First-principles data

Y$_{3}$Mg$_{2}$AlSi$_{2}$O$_{12}$ garnet [I4$_{1}$/acd, No. 142] was studied in r²SCAN, where its formation energy per atom equals -3.47 eV atom⁻¹.
trigonal Nb$_{4}$Fe$_{6}$AlSi [P$\bar{3}$m1, No. 164] was studied in r²SCAN, where its density equals 7.73 g/cc, its signed distance to the hull of all other phases (positive above) equals 2 meV per atom, its atomization energy per atom equals 5.44 eV atom⁻¹ and its DOS(E$_{F}$) equals 0.99 per eV per atom.
triclinic CrTa$_{2}$Re$_{2}$O$_{15}$ [P$\bar{1}$, No. 2] was studied in HSE, where its calculated direct band gap equals 2.45 eV.
Within r²SCAN, tetragonal Re$_{2}$Au$_{4}$Al$_{2}$Si [I4/mmm, No. 139] is found to have a magnetization M of 0.00 μ_B/atom.
Within r²SCAN, rhombohedral TlIn$_{11}$Hf$_{2}$(BO$_{3}$)$_{14}$ [R$\bar{3}$, No. 148] is found to have a magnetization M of 0.00 μ_B/atom.
Within r²SCAN, tetragonal NaBeN [P4/nmm, No. 129] is found to have an atomic volume of 9.5 Å3/atom.
hexagonal Eu$_{2}$BeSi$_{3}$ [P6$_{3}$/mmc, No. 194] was studied in r²SCAN, where its density equals 5.43 g/cc, its signed distance to the hull of all other phases (positive above) equals 69 meV per atom, its atomization energy per atom equals 4.21 eV atom⁻¹ and its DOS(E$_{F}$) equals 0.63 per eV per atom.
Within r²SCAN, monoclinic CuVO$_{3}$ [C2/m, No. 12] is found to have a density of 4.58 g/cc, a signed distance to the hull of all other phases (positive above) of 32 meV per atom and an atomization energy per atom of 5.30 eV atom⁻¹.